formula, space group, system, method, calculated smallest direct gap [eV], hole mass (harmonic mean over directions) [m_e]
GeO (germanium monoxide), Pca21, "ultrathin sheet, 1-layer slab", HSE06 hybrid DFT, 4.522, 1.899